Calculated properties

MnCo3B2 [Fmm2, #42] by r2SCAN meta-GGA → mean Co–neighbor distance (15 nearest neighbors) 2.477 Å